Compound  Symmetry  Method  Result
Cr₂MnAg₃Se₆  C2/m  r2SCAN  μ_Mn 4.06 μ_B; μ_Cr 3.04 μ_B
Ni₈W  I4/mmm  r2SCAN  μ_W -0.06 μ_B
Mn₂La₂RaO₇  I4/mmm  r2SCAN+U  μ_Mn 3.53 μ_B
UFr₃Cl₆  P2₁/c  r2SCAN+U  μ_U 2.72 μ_B
NpCuCsS₃  Cmcm  r2SCAN+rVV10  μ_Cu -0.06 μ_B; μ_Np 2.96 μ_B
PtMn₃  P6₃/mmc  r2SCAN  μ_Pt 0.08 μ_B
TiSrAsO  P6₃mc  r2SCAN  μ_Ti 0.52 μ_B; μ_As -0.03 μ_B
Pt₃Pd₄Rh  Pmm2  r2SCAN  μ_Rh 1.23 μ_B